DFT results

| compound | space group | system | theory | result |
|---|---|---|---|---|
| hexagonal ReRu₂ | P6₃/mmc | - | PBEsol | resistivity–mean free path product in the basal plane 5.964 10⁻¹⁶ Ω m²; c-axis resistivity–mean free path product 6.494 10⁻¹⁶ Ω m²; Poisson's ratio (Voigt–Reuss–Hill average) 0.251; polycrystalline longitudinal elastic wave velocity vl 6.432 km s⁻¹; vt (polycrystal) 3.707 km s⁻¹; Debye temperature derived from elastic moduli 511.6 K |
| VNb | P4/nmm | - | r²SCAN | resistivity–mean free path product in the basal plane 4.410 10⁻¹⁶ Ω m²; c-axis resistivity–mean free path product 4.894 10⁻¹⁶ Ω m² |
| tetragonal GaScY | P4/nmm | - | PBEsol | resistivity–mean free path product in the basal plane 14.52 10⁻¹⁶ Ω m²; c-axis resistivity–mean free path product 18.39 10⁻¹⁶ Ω m²; Poisson's ratio (Voigt–Reuss–Hill average) 0.322; polycrystalline longitudinal elastic wave velocity vl 4.574 km s⁻¹; vt (polycrystal) 2.346 km s⁻¹; Debye temperature derived from elastic moduli 274.2 K |
| tetragonal CoHf₄Si | I422 | - | PBEsol | resistivity–mean free path product in the basal plane 28.01 10⁻¹⁶ Ω m²; c-axis resistivity–mean free path product 9.389 10⁻¹⁶ Ω m²; Poisson's ratio (Voigt–Reuss–Hill average) 0.370; polycrystalline longitudinal elastic wave velocity vl 3.961 km s⁻¹; vt (polycrystal) 1.802 km s⁻¹; Debye temperature derived from elastic moduli 232.2 K |
| tetragonal ordered Hf₀.₅Ti₀.₅Li | P4mm | - | r²SCAN | resistivity–mean free path product in the basal plane 18.67 10⁻¹⁶ Ω m²; c-axis resistivity–mean free path product 15.43 10⁻¹⁶ Ω m² |
| trigonal Sc₂Se | P3̄m1 | - | r²SCAN | resistivity–mean free path product in the basal plane 16.40 10⁻¹⁶ Ω m²; c-axis resistivity–mean free path product 16.47 10⁻¹⁶ Ω m² |
| trigonal CdPt₂ | P3̄m1 | on the lattice of Pt2Ag | PBEsol | resistivity–mean free path product in the basal plane 6.555 10⁻¹⁶ Ω m²; c-axis resistivity–mean free path product 18.45 10⁻¹⁶ Ω m² |
| tetragonal AuNiTa₂ | P4mm | - | PBEsol | resistivity–mean free path product in the basal plane 12.91 10⁻¹⁶ Ω m²; c-axis resistivity–mean free path product 24.85 10⁻¹⁶ Ω m² |
| tetragonal CaGa₂PdPt | I4̄m2 | - | PBEsol | resistivity–mean free path product in the basal plane 15.13 10⁻¹⁶ Ω m²; c-axis resistivity–mean free path product 12.37 10⁻¹⁶ Ω m²; Poisson's ratio (Voigt–Reuss–Hill average) 0.346; polycrystalline longitudinal elastic wave velocity vl 4.025 km s⁻¹; vt (polycrystal) 1.952 km s⁻¹; Debye temperature derived from elastic moduli 248.5 K |
| rhombohedral BHfNNb | R3m | on the lattice of HfNbCN | PBEsol | resistivity–mean free path product in the basal plane 10.57 10⁻¹⁶ Ω m²; c-axis resistivity–mean free path product 9.593 10⁻¹⁶ Ω m² |
| trigonal AgB | P3̄m1 | on the lattice of PtB | PBEsol | resistivity–mean free path product in the basal plane 7.468 10⁻¹⁶ Ω m²; c-axis resistivity–mean free path product 8.641 10⁻¹⁶ Ω m² |
| tetragonal Ge₂NiSrZn | I4mm | - | PBEsol | resistivity–mean free path product in the basal plane 10.77 10⁻¹⁶ Ω m²; c-axis resistivity–mean free path product 18.11 10⁻¹⁶ Ω m²; Poisson's ratio (Voigt–Reuss–Hill average) 0.312; polycrystalline longitudinal elastic wave velocity vl 4.335 km s⁻¹; vt (polycrystal) 2.264 km s⁻¹; Debye temperature derived from elastic moduli 285.1 K |
| tetragonal Al₂MoPt | P4/mmm | - | r²SCAN | resistivity–mean free path product in the basal plane 11.19 10⁻¹⁶ Ω m²; c-axis resistivity–mean free path product 23.43 10⁻¹⁶ Ω m² |
| tetragonal ordered W₀.₅Mo₀.₅Pt | P4/mmm | on the lattice of WMoRh2 | PBEsol | resistivity–mean free path product in the basal plane 6.524 10⁻¹⁶ Ω m² |
| SrCuSn | P63/mmc | - | PBEsol | resistivity–mean free path product in the basal plane 10.40 10⁻¹⁶ Ω m²; c-axis resistivity–mean free path product 31.18 10⁻¹⁶ Ω m²; Poisson's ratio (Voigt–Reuss–Hill average) 0.318; polycrystalline longitudinal elastic wave velocity vl 3.591 km s⁻¹; vt (polycrystal) 1.855 km s⁻¹; Debye temperature derived from elastic moduli 207.9 K |
| rhombohedral AuIr₃Sr₂ | R3̄m | - | PBEsol | resistivity–mean free path product in the basal plane 12.16 10⁻¹⁶ Ω m²; c-axis resistivity–mean free path product 19.48 10⁻¹⁶ Ω m²; Poisson's ratio (Voigt–Reuss–Hill average) 0.332; polycrystalline longitudinal elastic wave velocity vl 4.006 km s⁻¹; vt (polycrystal) 2.008 km s⁻¹; Debye temperature derived from elastic moduli 250.5 K |
| Sc2Te | P-3m1 | - | r²SCAN | resistivity–mean free path product in the basal plane 15.78 10⁻¹⁶ Ω m²; c-axis resistivity–mean free path product 18.62 10⁻¹⁶ Ω m² |
| Ta2Nb2Ru | I4/mmm | - | PBEsol | resistivity–mean free path product in the basal plane 7.778 10⁻¹⁶ Ω m²; c-axis resistivity–mean free path product 20.99 10⁻¹⁶ Ω m²; Poisson's ratio (Voigt–Reuss–Hill average) 0.338; polycrystalline longitudinal elastic wave velocity vl 5.077 km s⁻¹; vt (polycrystal) 2.512 km s⁻¹; Debye temperature derived from elastic moduli 328.9 K |
| hexagonal AgAl₂AuTi₂ | P6̄m2 | - | PBEsol | resistivity–mean free path product in the basal plane 28.63 10⁻¹⁶ Ω m²; c-axis resistivity–mean free path product 4.806 10⁻¹⁶ Ω m²; Poisson's ratio (Voigt–Reuss–Hill average) 0.304; polycrystalline longitudinal elastic wave velocity vl 5.221 km s⁻¹; vt (polycrystal) 2.772 km s⁻¹; Debye temperature derived from elastic moduli 365.7 K |
| CoIrSi4 | R-3m | - | PBEsol | resistivity–mean free path product in the basal plane 9.301 10⁻¹⁶ Ω m²; c-axis resistivity–mean free path product 19.71 10⁻¹⁶ Ω m²; Poisson's ratio (Voigt–Reuss–Hill average) 0.386; polycrystalline longitudinal elastic wave velocity vl 5.850 km s⁻¹; vt (polycrystal) 2.520 km s⁻¹; Debye temperature derived from elastic moduli 353.2 K |
| tetragonal CaLuZn | I4mm | on the lattice of CaLaZn | r²SCAN | resistivity–mean free path product in the basal plane 19.71 10⁻¹⁶ Ω m²; c-axis resistivity–mean free path product 16.14 10⁻¹⁶ Ω m² |
| tetragonal Mo₃Ru | P4/mmm | - | PBEsol | resistivity–mean free path product in the basal plane 5.226 10⁻¹⁶ Ω m²; c-axis resistivity–mean free path product 6.206 10⁻¹⁶ Ω m² |
| NiAs-type AsTi | P6₃/mmc | - | r²SCAN | resistivity–mean free path product in the basal plane 18.00 10⁻¹⁶ Ω m²; c-axis resistivity–mean free path product 9.088 10⁻¹⁶ Ω m² |
| tetragonal GaNi₂Zn | P4/mmm | - | r²SCAN | resistivity–mean free path product in the basal plane 7.120 10⁻¹⁶ Ω m²; c-axis resistivity–mean free path product 7.263 10⁻¹⁶ Ω m² |